compound & system & theory & Bader charge of Nb (average) [e] & Bader charge of Hf (average) [e] & Bader charge of Ca (average) [e] & Bader charge of O (average) [e] \\
\hline
non-polar orthorhombic HfO$_{2}$ (space group Pbcn) co-doped with 3.12 cat.% Ca and 6.25 cat.% Nb & fully relaxed Hf$_{29}$Nb$_{2}$CaO$_{64}$ supercell, one special quasi-random structure & r2SCAN+rVV10 & 2.90 & 2.74 & 1.59 & -1.36 \\